Simulation summary

Formula  Space group  Theory  Remark  Enthalpy of mixing ΔH_mix from the P-43m end members Ba4O3 and Sr4O3 [meV/atom]
rhombohedral Ba3O3Sr  R3m  AM05  doubtful: it includes the strain energy of another functional's geometry  7.126
rhombohedral BaO3Sr3  R3m  AM05  doubtful: it includes the strain energy of another functional's geometry  8.146